According to r2SCAN+rVV10, an adsorbed Cu4 cluster on fully passivated Si(100)-(2×1) with one Si–OH and one Si–H bond per dimer and every OH on the same side of the dimer row (remark: this method missed its lab check; reactions weren't searched for, so a lower one may exist) has an energy of the surface-bond-breaking configuration relative to the lowest-energy intact configuration of -1.17 eV.